DFT results

Ni<sub>3</sub>Au<sub>4</sub> (I4/mmm), -2.4% uniaxial strain along [100] by DFT-PBEsol → magnetization M 0.14 μ_B/atom